r2SCAN+rVV10 predicts that a free-standing (110) slab of monoclinic (P21/c) HfO2 with 8 cation layers (added O coverage of 3 per 38 Å² on each face, bound as peroxide) (remark: not checked against measurements; rough) has an energy of an S = 1 state with respect to the S = 0 state of 3.8 eV.

transition-state theory on r2SCAN+rVV10 gives the reaction O-H* + MoO2Br2 → O-MoO2Br* + HBr on amorphous SiO2 with 4.1×10¹⁴ OH/cm² (1.45 nm² supercell, gas pressure 10 Pa) (remark: this method missed its lab check on sticking probabilities; one patch of a glass that a learned potential made; the slab has a lower form) an Arrhenius activation energy referenced to the adsorbed state at 250 °C of 0.72 eV, a log10 of the prefactor of the reaction from the adsorbed state in s⁻¹ at 250 °C of 12.6, a log10 of the forward rate constant from the adsorbed state (s⁻¹) at 250 °C of 5.7, a common logarithm of the rate coefficient for the reverse process (per second) at 250 °C of 10.1 and a log10 of the fraction of impinging molecules that react at 250 °C of -4.6.